compound & method & remark & surface band gap (semilocal DFT) [eV] \\
\hline
rhombohedral CdTiO3 & a search for surface states (r²SCAN) & may differ on a face or cut of like energy & 3.47 \\